First-principles data

At the HSE06 level, a (001)-oriented surface of SbVO₄ (P2₁/c, #14) (5.2 Å thick layer) (remark: not the ground state; doubtful: this k-mesh is coarse for a metal) shows an ionisation energy of 7.0 eV. At the r²SCAN level, a two-dimensional (2D) nanosheet of Hf₂ZrS₄Se₂ shows an ionisation energy of 6.5 eV. At the LDA level, a (100)-oriented surface of Na₃CoO₂ (P4₂/mnm, #136) (13.9 Å thick layer) shows an ionisation energy of 2.3 eV. According to PBEsol, a (110)-oriented surface of Rb₃CoH₆ (Fm3̄m, #225) (8.9 Å thick layer) has an ionisation energy of 2.6 eV. According to r2SCAN+D3(BJ)-ATM, a (100)-oriented surface of BTO (BaTiO₃) (C2/m, #12) (12.9 Å thick layer) has an ionisation energy of 5.3 eV. According to HSE06, the (110) surface of CuAsO4 (I41md) (4.5 Å film) has an ionisation energy of 9.4 eV. At the MS-B86bl level, a film, in (001) orientation, of Sr₂SbBr (parent-cubic {100} orientation, thickness of about 10 Å, with replacement of the outermost antimony by arsenic) shows an ionisation energy of 3.3 eV. According to HSE06, a two-dimensional (2D) nanosheet of germanium diiodide (GeI₂) (P6₃mc, #186) (1L) has an ionisation energy of 6.3 eV. According to TASK, the (100) surface of KCaAs (P4/nmm) (10.1 Å film) has an ionisation energy of 2.9 eV. According to PBEsol+D3(BJ), the (100) surface of Hg5Se2Te3 (I-4m2) (4.5 Å film) has an ionisation energy of 5.1 eV. At the optB88-vdW level, a (112̄0)-oriented surface of Hf₂TiSiC₄ (P3m1, #156) (8.5 Å thick layer) shows an ionisation energy of 3.5 eV. According to PBEsol, a (101̄1)-oriented surface of Zr₂N₂Se (P6₃/mmc, #194) (9.2 Å thick layer) has an ionisation energy of 5.6 eV. At the HSE06+D3(BJ) level, a two-dimensional (2D) nanosheet of Hf₄VS₈Se₂ (Cm, #8) (1L) (remark: doubtful: the reference from which the result counts may be unsound) shows an ionisation energy of 6.5 eV. According to HISS+SOC, I substituting for Cl in a sheet of SbSeCl (1 in 12) (remark: doubtful) has an ionisation energy of 6.4 eV. At the PBEsol+D3 level, the (100) surface of CdZnSSe (Pmn21) (14.2 Å film) shows an ionisation energy of 5.8 eV. At the HISS level, a (010)-oriented surface of BaVSn₂F₈ (P1̄, #2) (5.5 Å thick layer) shows an ionisation energy of 5.0 eV. At the rVV10 level, a sheet of BeTlSbCl6 (P3) (1 layer) (remark: doubtful) shows an ionisation energy of 4.8 eV. At the HISS level, a (112̄0)-oriented surface of Ga₂Al₂N₃P (R3m, #160) (6.5 Å thick layer) shows an ionisation energy of 5.6 eV. At the r2SCAN+D3(BJ)-ATM level, a (010)-oriented surface of Y₃Sc₂InN₆ (Cmmm, #65) (21.3 Å thick layer) shows an ionisation energy of 3.5 eV. At the PBEsol+U level, a (112̄0)-oriented surface of CaPuO₄ (R3̄m, #166) (3.8 Å thick layer) shows an ionisation energy of 4.8 eV. According to WC, a (100) film of MgZn3O4 (about 11 Å thick) has an ionisation energy of 4.7 eV. According to r²SCAN, a (112̄0)-oriented surface of TiSiC₂ (P3m1, #156) (8.1 Å thick layer) has an ionisation energy of 4.4 eV. According to HSE06@PBE, a (010)-oriented surface of SiGe (Cm, #8) (5.9 Å layer with hydrogen surface passivation) has an ionisation energy of 5.1 eV. According to HISS, a (100)-oriented surface of K₂AgVSe₄ (Fddd, #70) (5.9 Å thick layer) has an ionisation energy of 4.4 eV.